{"compound": "P42/nmc tetragonal ZrO₂, Tm on 6.25% of cation sites, compensating O vacancies on 1.56% of O sites", "system": "stress-free, one quasi-random Zr30Tm2O63 cell", "method": "r2SCAN", "remark": "not checked against measurements", "mean optical permittivity": 5.01}
{"compound": "Pca21-phase Hf₀.₅Zr₀.₅O₂ doped with 6.25% Gd and 3.12% Ti (cation-site basis) and containing 1.56% compensating O vacancies (O-site basis)", "system": "stress-free, one quasi-random Zr15Hf14Gd2TiO63 cell", "method": "PBEsol", "remark": "not checked against measurements", "mean optical permittivity": 5.32}
{"compound": "yttrium-doped Hf₀.₇₅Zr₀.₂₅O₂ in the polar Pca2_1 phase, Y on 12.5% of cation sites with compensating V_O on 3.12% of O sites", "system": "stress-free, one quasi-random Hf21Zr7Y4O62 cell", "method": "r²SCAN+rVV10", "remark": "not checked against measurements", "mean optical permittivity": 4.66}
{"compound": "HfO₂ in the tetragonal P42/nmc phase with 6.25% yttrium and 6.25% vanadium substitution on the cation sublattice", "system": "stress-free, one quasi-random Hf28Y2V2O64 cell", "method": "HSE06", "remark": "not checked against measurements; the tetragonal cell is distorted, and is tetragonal only on average", "mean optical permittivity": 4.47}
{"compound": "P42/nmc-phase HfO₂ with 3.12% Ca cation substitution, charge-compensated by vacancies on 1.56% of O sites, plus uncompensated vacancies on another 3.12% of O sites", "system": "stress-free, one quasi-random Hf31CaO61 cell", "method": "HSE06", "remark": "not checked against measurements; the tetragonal cell is distorted, and is tetragonal only on average", "mean optical permittivity": 4.67}
{"compound": "Hf₀.₅Zr₀.₅O₂:Y,V (9.38 and 9.38 cat%, respectively) in the monoclinic P21/c phase", "system": "stress-free, one quasi-random Hf13Zr13Y3V3O64 cell", "method": "LDA", "remark": "not checked against measurements", "mean optical permittivity": 5.50}
{"compound": "tetragonal ZrO₂:Sn (P42/nmc, Sn at 6.25% of cations)", "system": "clamped to the polar phase's (001) plane at 0% biaxial strain, in its own lowest orientation, one quasi-random Zr30Sn2O64 cell", "method": "r²SCAN+rVV10", "remark": "not checked against measurements", "mean optical permittivity": 5.03}
{"compound": "aluminum-doped Hf₀.₇₅Zr₀.₂₅O₂ in the polar Pca2_1 phase, Al on 6.25% of cation sites with compensating V_O on 1.56% of O sites", "system": "stress-free, one quasi-random Hf23Zr7Al2O63 cell", "method": "r²SCAN+rVV10", "remark": "not checked against measurements", "mean optical permittivity": 4.70}
{"compound": "tetragonal Hf₀.₇₅Zr₀.₂₅O₂:Si (P42/nmc, Si at 3.12% of cations)", "system": "stress-free, one quasi-random Hf23Zr8SiO64 cell", "method": "HSE06", "remark": "not checked against measurements; the tetragonal cell is distorted, and is tetragonal only on average", "mean optical permittivity": 4.44}
{"compound": "monoclinic (P21/c) Hf0.5Zr0.5O2 with La on 12.5% of the cation sites and Mo on 6.25% of the cation sites", "system": "stress-free, one quasi-random Hf13Zr13La4Mo2O64 cell", "method": "r2SCAN", "remark": "not checked against measurements; the monoclinic phase is strongly distorted", "mean optical permittivity": 4.81}
{"compound": "Hf₀.₅Zr₀.₅O₂ in the tetragonal P42/nmc phase with 3.12% magnesium and 6.25% tantalum substitution on the cation sublattice", "system": "stress-free, one quasi-random Zr15Hf14Ta2MgO64 cell", "method": "LDA", "remark": "not checked against measurements", "mean optical permittivity": 5.41}
{"compound": "t-Hf₀.₅Zr₀.₅O₂ (P42/nmc) with 3.12% C on the anion sites and 3.12% compensating O vacancies (per O site)", "system": "stress-free, one quasi-random Hf16Zr16C2O60 cell", "method": "PBEsol", "remark": "not checked against measurements", "mean optical permittivity": 5.68}
{"compound": "P42/nmc tetragonal Hf₀.₅Zr₀.₅O₂:(La,H), La on 3.12% of cation sites, H on 1.56% of anion sites", "system": "stress-free, one quasi-random Zr16Hf15LaO63H cell", "method": "HSE06", "remark": "not checked against measurements", "mean optical permittivity": 4.59}
{"compound": "Ag-substituted m-phase HfO₂ (P21/c) with an Ag cation fraction of 6.25% and a compensating O-vacancy fraction of 4.69%", "system": "stress-free, one quasi-random Hf30Ag2O61 cell", "method": "HSE06", "remark": "not checked against measurements", "mean optical permittivity": 4.23}
{"compound": "tetragonal Hf₀.₂₅Zr₀.₇₅O₂:Ti (P42/nmc, Ti at 3.12% of cations)", "system": "stress-free, one quasi-random Zr24Hf7TiO64 cell", "method": "r²SCAN+rVV10", "remark": "not checked against measurements", "mean optical permittivity": 5.06}
{"compound": "polar o-Hf₀.₅Zr₀.₅O₂ co-doped on the cation sublattice with Ba (6.25%) and W (6.25%)", "system": "stress-free, one quasi-random Hf14Zr14Ba2W2O64 cell", "method": "HSE06", "remark": "not checked against measurements", "mean optical permittivity": 4.56}
{"compound": "HfO₂ in the tetragonal P42/nmc phase with 6.25% scandium and 3.12% molybdenum substitution on the cation sublattice", "system": "stress-free, one quasi-random Hf29Sc2MoO64 cell", "method": "LDA", "remark": "not checked against measurements", "mean optical permittivity": 5.32}
{"compound": "Hf₀.₅Zr₀.₅O₂:Ga,P (3.12 and 3.12 cat%, respectively) in the monoclinic P21/c phase", "system": "stress-free, one quasi-random Hf15Zr15GaPO64 cell", "method": "r²SCAN+rVV10", "remark": "not checked against measurements", "mean optical permittivity": 4.63}
{"compound": "ZrO₂:Ba,Mo (3.12 and 3.12 cat%, respectively) in the monoclinic P21/c phase", "system": "stress-free, one quasi-random Zr30BaMoO64 cell", "method": "r2SCAN", "remark": "not checked against measurements", "mean optical permittivity": 4.99}
{"compound": "monoclinic P21/c Hf₀.₇₅Zr₀.₂₅O₂ doped with 6.25% Ge on the cation sites", "system": "stress-free, one quasi-random Hf23Zr7Ge2O64 cell", "method": "PBEsol", "remark": "not checked against measurements", "mean optical permittivity": 5.02}
{"compound": "P42/nmc tetragonal ZrO₂, Ca on 6.25% of cation sites, compensating O vacancies on 3.12% of O sites", "system": "clamped to the polar phase's (001) plane at 0% biaxial strain, in its own lowest orientation, one quasi-random Zr30Ca2O62 cell", "method": "PBEsol", "remark": "not checked against measurements; the tetragonal cell is distorted, and is tetragonal only on average", "mean optical permittivity": 5.40}
{"compound": "HfO₂ in the tetragonal P42/nmc phase with 3.12% aluminum and 3.12% phosphorus substitution on the cation sublattice", "system": "stress-free, one quasi-random Hf30AlPO64 cell", "method": "r2SCAN", "remark": "not checked against measurements; the tetragonal cell is distorted, and is tetragonal only on average", "mean optical permittivity": 4.62}
{"compound": "ZrO₂ in the tetragonal P42/nmc phase with 6.25% barium and 12.5% tantalum substitution on the cation sublattice", "system": "stress-free, one quasi-random Zr26Ta4Ba2O64 cell", "method": "LDA", "remark": "not checked against measurements; the tetragonal cell is distorted, and is tetragonal only on average", "mean optical permittivity": 5.58}
{"compound": "vacancy-compensated P42/nmc ZrO₂ with 6.25 cation% Al and 1.56% of the O sites empty (dopants filling adjacent cation layers in sequence, layer normal along c of the polar phase)", "system": "stress-free, Zr30Al2O63 cell", "method": "r2SCAN", "remark": "not checked against measurements", "mean optical permittivity": 4.95}
{"compound": "monoclinic (P21/c) ZrO2 with Ge on 6.25% of the cation sites and Sn on 6.25% of the cation sites", "system": "stress-free, one quasi-random Zr28Ge2Sn2O64 cell", "method": "LDA", "remark": "not checked against measurements", "mean optical permittivity": 5.23}
{"compound": "tetragonal (P42/nmc) HfO2 with Mg on 3.12% of the cation sites, compensating vacancies on 1.56% of the O sites and uncompensated vacancies on 3.12% of the O sites", "system": "stress-free, one quasi-random Hf31MgO61 cell", "method": "LDA", "remark": "not checked against measurements; the tetragonal cell is distorted, and is tetragonal only on average; the cell is held, and may deform if free; the atoms moved further after the cell was relaxed, which leaves some stress", "mean optical permittivity": 5.56}
{"compound": "K-substituted m-phase Hf₀.₅Zr₀.₅O₂ (P21/c) with a K cation fraction of 6.25% and a compensating O-vacancy fraction of 4.69%", "system": "stress-free, one quasi-random Hf15Zr15K2O61 cell", "method": "r2SCAN", "remark": "not checked against measurements", "mean optical permittivity": 4.53}
{"compound": "HfO₂ in the tetragonal P42/nmc phase with 3.12% magnesium and 3.12% molybdenum substitution on the cation sublattice", "system": "stress-free, one quasi-random Hf30MgMoO64 cell", "method": "r2SCAN", "remark": "not checked against measurements; the tetragonal cell is distorted, and is tetragonal only on average; the cell is held, and may deform if free", "mean optical permittivity": 4.75}
{"compound": "tetragonal ZrO₂ (P42/nmc) with anion-sublattice substitution of 1.56% N and 1.56% H", "system": "stress-free, Zr32O62NH cell", "method": "LDA", "remark": "not checked against measurements", "mean optical permittivity": 5.69}
{"compound": "P42/nmc tetragonal ZrO₂:(Y,Cl), Y on 3.12% of cation sites, Cl on 1.56% of anion sites", "system": "stress-free, one quasi-random Zr31YO63Cl cell", "method": "r2SCAN", "remark": "not checked against measurements; the tetragonal cell is distorted, and is tetragonal only on average; the cell is held, and may deform if free", "mean optical permittivity": 4.97}
{"compound": "Hf₀.₅Zr₀.₅O₂ in the tetragonal P42/nmc phase with 9.38% aluminum and 9.38% vanadium substitution on the cation sublattice", "system": "stress-free, one quasi-random Hf13Zr13Al3V3O64 cell", "method": "LDA", "remark": "not checked against measurements; the tetragonal cell is distorted, and is tetragonal only on average", "mean optical permittivity": 5.46}
{"compound": "HfO₂:Sr,Nb (6.25 and 12.5 cat%, respectively) in the monoclinic P21/c phase", "system": "stress-free, one quasi-random Hf26Nb4Sr2O64 cell", "method": "HSE06", "remark": "not checked against measurements", "mean optical permittivity": 4.39}